Calculated properties

a 4-atom Rh cluster on α-cristobalite SiO2(101) with 4.9 Si-CH3 per nm²; r2SCAN+rVV10 (remark: this method missed its lab check; reactions weren't searched for, so a lower one may exist); energy of a form that breaks surface bonds, relative to the lowest intact form: -0.37 eV
5-atom Ni nanocluster on a single-layer 1T-HfS₂ nanosheet; r2SCAN+rVV10 (remark: this method missed its lab check; reactions weren't searched for, so a lower one may exist); energy of a form that breaks surface bonds, relative to the lowest intact form: -0.17 eV
3-atom W cluster on TiN(111) capped by 1 ML NH occupying the N sites of the following layer; r2SCAN+rVV10 (remark: an idealized termination; this method missed its lab check; reactions weren't searched for, so a lower one may exist); energy of a form that breaks surface bonds, relative to the lowest intact form: -1.83 eV
2-atom tungsten nucleus on the surface of monolayer WSe₂; r2SCAN+rVV10 (remark: this method missed its lab check; reactions weren't searched for, so a lower one may exist); energy of a form that breaks surface bonds, relative to the lowest intact form: -4.50 eV
a 5-atom Mo cluster on bare cubic TaN(100), distorted; PBEsol (remark: a soft, vacancy-free slab, unlike the real crystal; the same calculation in r2SCAN+rVV10 missed its lab check; reactions weren't searched for, so a lower one may exist); energy of a form that breaks surface bonds, relative to the lowest intact form: -0.32 eV
adsorbed Al cluster of size n = 3 on Si(111) whose top Si atoms each carry one H; r2SCAN+rVV10 (remark: this method missed its lab check; reactions weren't searched for, so a lower one may exist); energy of a form that breaks surface bonds, relative to the lowest intact form: -1.59 eV